Simulation summary

Compound & Symmetry & Case & Method & Remark & Result \\
\hline
Cd₂SSe & P6₃mc & - & evGW@r²SCAN & doubtful: differences from other cells or methods may come from unequal k-meshes, smearings or other settings & calculated minimum vertical band gap 1.804 eV \\
LiFeCl₆ & P1̄ & same cell size and shape as LiRuCl₆ & r2SCAN meta-GGA & - & maximum zone-centre vibrational frequency of the computational cell 336.0 cm-1; highest spin magnetic moment among all atomic sites 2.727 Bohr magnetons \\
AlB₂N₃ & Cm & at p = 8 GPa & r²SCAN+rVV10 & - & calculated band gap E_g 3.2 eV \\
PbSe2 & I4/mcm & +1.5% uniaxial strain along [100] & optPBE-vdW & - & E_strained − E_unstrained 0.459 meV/atom; stress along the uniaxial loading direction (positive for tension) 0.319 GPa \\